Calculated properties

HSE06 + spin-orbit coupling run on BaHfV₂O₈ (P3̄m1), free carriers (electrons) finished: maximum PF/τ at room temperature = 8.0 ×10¹⁰ W/(m K² s), maximum PF/τ at 600 K = 22 ×10¹⁰ W/(m K² s), maximum PF/τ at 900 K = 32 ×10¹⁰ W/(m K² s)